{"formula": "Cl2 on unpassivated, bare W(110)", "case": "coverage 0.88 per nm², reacted: split into 2 × Cl (on W), 1 Cl-Cl bond opened", "xc": "vdW-DF2", "shortest bond from adsorbate Cl to surface W [Å]": 2.57}